First-principles data

optPBE-vdW predicts that Hg4PbSe4Te (space group Imm2) has an enthalpy of formation of -0.12 eV per atom. PBEsol gives Ta3AsP2 (space group P-6m2) an ab-plane ρ × λ of 58.28 10⁻¹⁶ Ω m², a ρ0λ along c of 45.06 10⁻¹⁶ Ω m², a Poisson's ratio (Voigt–Reuss–Hill average) of 0.243, a longitudinal acoustic velocity (polycrystalline average) of 5.650 km/s, a polycrystalline shear wave velocity of 3.291 km/s and a θD from elastic constants of 431.7 K. PET-OMAD-S (machine-learned potential) gives Ru3Mo3Al2 (space group R32) a volume per atom of 14.3 Å³ per atom. HSE06 predicts that Ag2AuIn (space group P4/mmm) has a lowest zone-centre optic mode frequency (negative when imaginary) of 71.77 1/cm. HISS+SOC gives Rh4Bi4Se3S (space group R3) (+0.8% uniaxial strain along [11-20]) a volume per atom of 20.4 Å³ per atom. LDA predicts that CsKPdH2 (space group I4mm) has an average electron effective mass of 0.33 m_0. PBEsol predicts that CaNi4S8 (space group R-3m) has an electronic density of states near the Fermi level (within about 0.4 eV) of 0.713 states/eV per atom and a largest normal-mode wavenumber at the simulation cell's Brillouin-zone center of 356.2 1/cm. r2SCAN predicts that In4NPAs2 (space group Amm2) has a lowest zone-centre optic mode frequency (negative when imaginary) of 47.64 1/cm.